Computed values

| compound | symmetry | case | functional | lattice constant a [Å] | lattice constant b [Å] | lattice constant c [Å] | density [g/cm³] | mean distance to the nearest neighbour [Å] | shortest distance from P to its first shell of neighbours [Å] |
|---|---|---|---|---|---|---|---|---|---|
| CsCrP2Se7 | C2 | at 1 GPa | PBE | 9.159 | 10.11 | 7.012 | 4.132 | 2.373 | 2.200 |